DFT results

crystal  symmetry  case  functional  remark  result
Rh2NiGa3  P4/mmm  substitutional Al impurity at the Ga site (14-fold site), 1 of 12 replaced  r2SCAN+rVV10  -  density of states within about 0.4 eV of the Fermi level 0.413 states/eV per atom
Nb2V3Fe  R-3m  -  HSEsol  -  density of states within about 0.4 eV of the Fermi level 0.542 states/eV per atom
YPd6Cu6  C2/m  neutral Pd-on-Cu antisite defect (site 2 of 2), simulation box of 26 atoms  GGA-PBEsol  -  density of states within about 0.4 eV of the Fermi level 0.368 states/eV per atom
Nb4GaC2P  P-6m2  neutral vacant C site, simulation box of 32 atoms  HSE  -  density of states within about 0.4 eV of the Fermi level 0.310 states/eV per atom
MgCdTe2  C2/m  -  HSE  doubtful: the average over energy may be far from the value at the Fermi level itself, and can even change the other way  density of states within about 0.4 eV of the Fermi level 0.181 states/eV per atom
RhCo6Ni2Al3  Fmmm  neutral Al-on-Co antisite defect (next to 4 Al, 4 Co, 2 Ni and 2 Rh), simulation box of 36 atoms  r²SCAN  doubtful: the cells may differ in a second way, such as a distortion that only some of them made, so their differences needn't come from the stated change  density of states within about 0.4 eV of the Fermi level 0.690 states/eV per atom; spin polarisation near the Fermi level -49.64 %
ordered MgIn0.8Ga0.2  P4/mmm  substitutional Pb impurity at the In site (site 2 of 2), 1 of 16 replaced  r2SCAN+rVV10+SOC  doubtful  density of states within about 0.4 eV of the Fermi level 0.343 states/eV per atom
MgZr3Pd12  P4/mmm  neutral Zr vacancy (site 1 of 2), 32-atom cell  r2SCAN+SOC  -  density of states within about 0.4 eV of the Fermi level 0.679 states/eV per atom
Y4Ni3PdAs4  Pmm2  -  r²SCAN  -  density of states within about 0.4 eV of the Fermi level 0.374 states/eV per atom
NbW3S2Se6  Imm2  neutral vacant S site, simulation box of 24 atoms  BEEF-vdW  -  density of states within about 0.4 eV of the Fermi level 0.224 states/eV per atom
YPt6B2  P6/mmm  neutral vacant Y site, simulation box of 54 atoms  HSE  -  density of states within about 0.4 eV of the Fermi level 0.247 states/eV per atom
TiMoN  P4/nmm  neutral vacant Ti site, simulation box of 24 atoms  LAK  -  density of states within about 0.4 eV of the Fermi level 0.473 states/eV per atom
K3ZrNb2O9  P-3m1  neutral Zr self-interstitial, simulation box of 30 atoms  EV93  -  density of states within about 0.4 eV of the Fermi level 0.222 states/eV per atom
B2 PdCu  Pm-3m  Ru substituting for Cu, 1 in 16  r²SCAN  -  density of states within about 0.4 eV of the Fermi level 0.643 states/eV per atom; spin polarisation near the Fermi level -8.51 %; net spin moment of the cell 4.194 μB; largest spin moment on one atom 2.402 μB
Zr3AuN  Pm-3m  -  optB86b-vdW  -  density of states within about 0.4 eV of the Fermi level 0.709 states/eV per atom
Nb6MoCr  I4/mmm  Sb substituting for Cr, 1 in 4  GGA-PBEsol  -  density of states within about 0.4 eV of the Fermi level 1.024 states/eV per atom
SnGe11  Cm  Sb substituting for Sn, 1 in 4  r²SCAN  -  density of states within about 0.4 eV of the Fermi level 0.145 states/eV per atom
HfTiTa2Ge2  I4mm  -  HSE  -  density of states within about 0.4 eV of the Fermi level 0.379 states/eV per atom
Ta8Mo  I4/mmm  neutral H interstitial, 27-atom cell  HSE  -  density of states within about 0.4 eV of the Fermi level 0.953 states/eV per atom
Cr3Si-type Ti3Pt  -  substitutional Pd impurity at the Pt site, 1 of 8 replaced  r²SCAN  -  density of states within about 0.4 eV of the Fermi level 1.176 states/eV per atom
Zr5MnSb3  P63/mcm  substitutional Nb impurity at the Zr site (8-fold site), 1 of 20 replaced  r2SCAN+rVV10  -  density of states within about 0.4 eV of the Fermi level 0.657 states/eV per atom; spin polarisation near the Fermi level -9.64 %; net spin moment of the cell 11.45 μB; largest spin moment on one atom 3.537 μB
Zr6SiSb2  P31m  -  HSEsol  doubtful: the average over energy may be far from the value at the Fermi level itself, and can even change the other way  density of states within about 0.4 eV of the Fermi level 0.396 states/eV per atom
HfTi3N  Pmn21  neutral vacant N site, simulation box of 30 atoms  r²SCAN  -  density of states within about 0.4 eV of the Fermi level 0.794 states/eV per atom
Pd8Ga2Ge  Immm  -  r2SCAN+SOC  -  density of states within about 0.4 eV of the Fermi level 0.404 states/eV per atom
ordered Tl8Al0.5Ga0.5  C2/m  -  HSE  -  density of states within about 0.4 eV of the Fermi level 0.415 states/eV per atom; energy of mixing from Tl8Al and Tl8Ga in the I4/mmm structure -0.203 meV/atom
Mg5Rh6Cu  C2/m  substitutional Fe impurity at the Rh site (next to 2 Cu, 6 Mg and 6 Rh), 1 of 12 replaced  r2SCAN+rVV10  -  density of states within about 0.4 eV of the Fermi level 0.643 states/eV per atom; spin polarisation near the Fermi level -6.98 %; net spin moment of the cell 4.035 μB; largest spin moment on one atom 3.311 μB
Ni7GaAs2  I4/mmm  -  GGA-PBEsol  -  density of states within about 0.4 eV of the Fermi level 0.575 states/eV per atom
BaNiRuGe2  I-4m2  -  HISS  -  density of states within about 0.4 eV of the Fermi level 0.227 states/eV per atom
ordered Ga0.5Al0.5Bi  R3m  -  r²SCAN  -  density of states within about 0.4 eV of the Fermi level 0.062 states/eV per atom
Ti4MnCu  P4/mmm  substitutional Zr impurity at the Ti site (13-fold site), 1 of 16 replaced  r2SCAN+SOC  -  density of states within about 0.4 eV of the Fermi level 1.228 states/eV per atom
Hf2Ni2Si3  P21/m  -  GGA-PBEsol  -  density of states within about 0.4 eV of the Fermi level 0.418 states/eV per atom
Ca2LaCu4Si4  Immm  neutral Cu-on-Si antisite (3-fold site), 33-atom cell  r²SCAN  -  density of states within about 0.4 eV of the Fermi level 0.412 states/eV per atom